crystal & space group & method & result \\
\hline
Na$_{2}$AsTe$_{2}$ & P2$_{1}$2$_{1}$2$_{1}$ & r²SCAN+rVV10 & Te 5p orbital occupancy per atom 4.7; occupied Te 5p band center relative to the valence band maximum -1.58 eV \\
ScPtSn & P$\bar{6}$2c & r2SCAN meta-GGA & Sn 5p orbital occupancy per atom 3.0; band center ε_5p − E$_{F}$ of occupied Sn states -3.51 eV \\
Nb$_{6}$PtGe & Pm$\bar{3}$ & r2SCAN meta-GGA & Nb 4d orbital occupancy per atom 4.3; band center ε_4d − E$_{F}$ of occupied Nb states -2.22 eV; Pt 5d orbital occupancy per atom 8.7; band center ε_5d − E$_{F}$ of occupied Pt states -4.42 eV; Ge 4s orbital occupancy per atom 1.3; band center ε_4s − E$_{F}$ of occupied Ge states -9.58 eV \\
Br2 I1 K5 O1 & Immm & r²SCAN+rVV10 & Br 4p orbital occupancy per atom 5.7; occupied Br 4p band center relative to the valence band maximum -3.73 eV \\
BaZnOTe & Cmcm & r²SCAN+rVV10 & Te 5s orbital occupancy per atom 1.9; occupied Te 5s band center relative to the valence band maximum -10.72 eV; Te 5p orbital occupancy per atom 5.1; occupied Te 5p band center relative to the valence band maximum -2.05 eV \\
Hf2MnCo2Al5 & P4/mbm & r2SCAN meta-GGA & Al 3p orbital occupancy per atom 2.4; band center ε_3p − E$_{F}$ of occupied Al states -3.69 eV \\
CaCu$_{10}$In & Pmmm & r2SCAN meta-GGA & Cu 3d orbital occupancy per atom 9.8; band center ε_3d − E$_{F}$ of occupied Cu states -3.09 eV; In 5s orbital occupancy per atom 1.4; band center ε_5s − E$_{F}$ of occupied In states -5.52 eV; In 5p orbital occupancy per atom 2.5; band center ε_5p − E$_{F}$ of occupied In states -3.59 eV \\
K$_{3}$NaV$_{2}$Cl$_{9}$ & C2/m & r²SCAN+U+rVV10 & K 3p orbital occupancy per atom 6.0; occupied K 3p band center relative to the valence band maximum -13.39 eV; V 3d orbital occupancy per atom 3.5; occupied V 3d band center relative to the valence band maximum -1.97 eV; Cl 3p orbital occupancy per atom 5.6; occupied Cl 3p band center relative to the valence band maximum -3.26 eV \\
AuO & I4$_{1}$/a & r2SCAN meta-GGA & Au 5d orbital occupancy per atom 9.2; occupied Au 5d band center relative to the valence band maximum -3.41 eV; O 2p orbital occupancy per atom 4.9; occupied O 2p band center relative to the valence band maximum -4.63 eV \\
Cu$_{11}$In$_{9}$ & P2/m & r2SCAN meta-GGA & Cu 3d orbital occupancy per atom 9.7; band center ε_3d − E$_{F}$ of occupied Cu states -3.46 eV; In 5s orbital occupancy per atom 1.2; band center ε_5s − E$_{F}$ of occupied In states -5.99 eV; In 5p orbital occupancy per atom 2.4; band center ε_5p − E$_{F}$ of occupied In states -3.69 eV \\
Sc$_{3}$SiTe$_{2}$ & C2/m & r2SCAN meta-GGA & Te 5p orbital occupancy per atom 4.7; band center ε_5p − E$_{F}$ of occupied Te states -4.01 eV \\
Cs$_{6}$BrCl$_{5}$ & C2/m & r²SCAN+rVV10 & Cs 5p orbital occupancy per atom 6.0; occupied Cs 5p band center relative to the valence band maximum -6.03 eV; Br 4p orbital occupancy per atom 5.8; occupied Br 4p band center relative to the valence band maximum -0.11 eV; Cl 3p orbital occupancy per atom 5.8; occupied Cl 3p band center relative to the valence band maximum -0.48 eV \\
SrCoNpO$_{5}$ & C2/c & r²SCAN+U & Co 3d orbital occupancy per atom 7.1; occupied Co 3d band center relative to the valence band maximum -2.78 eV; Np 6d orbital occupancy per atom 1.7; occupied Np 6d band center relative to the valence band maximum -4.03 eV; Np 5f orbital occupancy per atom 3.5; occupied Np 5f band center relative to the valence band maximum -2.04 eV \\
La$_{2}$ZnIn$_{8}$ & P4/mmm & r2SCAN meta-GGA & La 5d orbital occupancy per atom 2.5; band center ε_5d − E$_{F}$ of occupied La states -2.30 eV; La 4f orbital occupancy per atom 0.2; band center ε_4f − E$_{F}$ of occupied La states -1.14 eV; Zn 3d orbital occupancy per atom 9.9; band center ε_3d − E$_{F}$ of occupied Zn states -7.90 eV \\
Tl3InNp2S6 & C2/m & r²SCAN+rVV10 & Tl 6s orbital occupancy per atom 1.9; band center ε_6s − E$_{F}$ of occupied Tl states -5.32 eV; Tl 6p orbital occupancy per atom 0.9; In 5s orbital occupancy per atom 0.9; band center ε_5s − E$_{F}$ of occupied In states -7.04 eV; In 5p orbital occupancy per atom 1.5 \\
AgAu & Pmmn & r2SCAN meta-GGA & Ag 4d orbital occupancy per atom 9.9; band center ε_4d − E$_{F}$ of occupied Ag states -4.68 eV; Au 5d orbital occupancy per atom 9.8; band center ε_5d − E$_{F}$ of occupied Au states -4.31 eV \\
Ta$_{2}$AuZn & Cmm2 & r2SCAN meta-GGA & Ta 5d orbital occupancy per atom 4.2; band center ε_5d − E$_{F}$ of occupied Ta states -2.07 eV; Au 5d orbital occupancy per atom 9.6; band center ε_5d − E$_{F}$ of occupied Au states -5.22 eV; Zn 3d orbital occupancy per atom 9.9; band center ε_3d − E$_{F}$ of occupied Zn states -7.55 eV \\
Pd$_{7}$Cu$_{2}$Zn$_{2}$ & C2/m & r2SCAN meta-GGA & Pd 4d orbital occupancy per atom 9.5; band center ε_4d − E$_{F}$ of occupied Pd states -2.49 eV; Cu 3d orbital occupancy per atom 9.8; band center ε_3d − E$_{F}$ of occupied Cu states -2.32 eV; Zn 3d orbital occupancy per atom 10; band center ε_3d − E$_{F}$ of occupied Zn states -7.18 eV \\
PrCdTl & P63/mmc & r2SCAN meta-GGA & Pr 5d orbital occupancy per atom 2.3; band center ε_5d − E$_{F}$ of occupied Pr states -1.78 eV; Cd 4d orbital occupancy per atom 9.9; band center ε_4d − E$_{F}$ of occupied Cd states -9.17 eV; Tl 6s orbital occupancy per atom 1.5; band center ε_6s − E$_{F}$ of occupied Tl states -6.92 eV \\
Ti$_{2}$VNi & P4/mmm & r2SCAN meta-GGA & Ti 3d orbital occupancy per atom 3.0; band center ε_3d − E$_{F}$ of occupied Ti states -1.83 eV; V 3d orbital occupancy per atom 4.0; band center ε_3d − E$_{F}$ of occupied V states -1.59 eV; Ni 3d orbital occupancy per atom 8.8; band center ε_3d − E$_{F}$ of occupied Ni states -2.56 eV \\
La$_{4}$Ni$_{3}$Sb$_{8}$ & I$\bar{4}$2m & r²SCAN+rVV10 & Sb 5s orbital occupancy per atom 1.6; band center ε_5s − E$_{F}$ of occupied Sb states -9.41 eV; Sb 5p orbital occupancy per atom 3.5; band center ε_5p − E$_{F}$ of occupied Sb states -2.81 eV \\
ScZr$_{2}$NiCu$_{2}$Ga$_{3}$ & Amm2 & r2SCAN meta-GGA & Sc 3d orbital occupancy per atom 1.8; band center ε_3d − E$_{F}$ of occupied Sc states -1.83 eV; Zr 4d orbital occupancy per atom 3.1; band center ε_4d − E$_{F}$ of occupied Zr states -1.97 eV; Ni 3d orbital occupancy per atom 8.8; band center ε_3d − E$_{F}$ of occupied Ni states -2.12 eV \\
La$_{2}$Ru$_{2}$B$_{2}$C & C2/m & r2SCAN meta-GGA & B 2p orbital occupancy per atom 2.3; band center ε_2p − E$_{F}$ of occupied B states -2.78 eV; C 2p orbital occupancy per atom 3.0; band center ε_2p − E$_{F}$ of occupied C states -4.01 eV \\
BaFeN$_{2}$ & C2/c & r2SCAN meta-GGA & Ba 5p orbital occupancy per atom 6.0; band center ε_5p − E$_{F}$ of occupied Ba states -13.29 eV; Fe 3d orbital occupancy per atom 6.2; band center ε_3d − E$_{F}$ of occupied Fe states -3.90 eV; N 2p orbital occupancy per atom 4.2; band center ε_2p − E$_{F}$ of occupied N states -3.68 eV \\
Sr$_{2}$Cu$_{4}$Ga$_{3}$Ge & P$\bar{4}$m2 & r2SCAN meta-GGA & Ge 4s orbital occupancy per atom 1.6; band center ε_4s − E$_{F}$ of occupied Ge states -8.41 eV; Ge 4p orbital occupancy per atom 3.3; band center ε_4p − E$_{F}$ of occupied Ge states -2.89 eV \\
Ra$_{3}$InS$_{4}$Cl & I4/mcm & r²SCAN+rVV10 & In 5s orbital occupancy per atom 0.9; occupied In 5s band center relative to the valence band maximum -6.18 eV; In 5p orbital occupancy per atom 1.7; S 3p orbital occupancy per atom 5.2; occupied S 3p band center relative to the valence band maximum -1.15 eV; Cl 3p orbital occupancy per atom 5.8 \\
LuSc(BO3)2 & R-3 & r2SCAN meta-GGA & Lu 5d orbital occupancy per atom 1.1; occupied Lu 5d band center relative to the valence band maximum -3.26 eV; Lu 4f orbital occupancy per atom 14; occupied Lu 4f band center relative to the valence band maximum -1.78 eV; Sc 3d orbital occupancy per atom 1.1; occupied Sc 3d band center relative to the valence band maximum -3.08 eV \\
SrCaAgZn & F$\bar{4}$3m & r2SCAN meta-GGA & Ag 4d orbital occupancy per atom 9.9; band center ε_4d − E$_{F}$ of occupied Ag states -4.80 eV; Zn 3d orbital occupancy per atom 10; band center ε_3d − E$_{F}$ of occupied Zn states -7.24 eV \\
Y12Co6Sb & Im-3 & r2SCAN meta-GGA & Y 4d orbital occupancy per atom 2.1; band center ε_4d − E$_{F}$ of occupied Y states -1.55 eV; Co 3d orbital occupancy per atom 7.9; band center ε_3d − E$_{F}$ of occupied Co states -1.80 eV; Sb 5s orbital occupancy per atom 1.6; band center ε_5s − E$_{F}$ of occupied Sb states -9.81 eV \\
Ho$_{11}$In$_{6}$Ge$_{4}$ & I4/mmm & r2SCAN meta-GGA & Ge 4s orbital occupancy per atom 1.3; band center ε_4s − E$_{F}$ of occupied Ge states -8.27 eV; Ge 4p orbital occupancy per atom 3.2; band center ε_4p − E$_{F}$ of occupied Ge states -2.01 eV \\
La$_{2}$NiRh$_{2}$Si$_{3}$ & Amm2 & r2SCAN meta-GGA & La 5d orbital occupancy per atom 2.2; band center ε_5d − E$_{F}$ of occupied La states -2.68 eV; La 4f orbital occupancy per atom 0.2; band center ε_4f − E$_{F}$ of occupied La states -1.89 eV; Ni 3d orbital occupancy per atom 8.9; band center ε_3d − E$_{F}$ of occupied Ni states -1.87 eV \\
TaNb$_{9}$ & P4/mmm & r2SCAN meta-GGA & Ta 5d orbital occupancy per atom 3.9; band center ε_5d − E$_{F}$ of occupied Ta states -1.66 eV; Nb 4d orbital occupancy per atom 4.2; band center ε_4d − E$_{F}$ of occupied Nb states -1.64 eV \\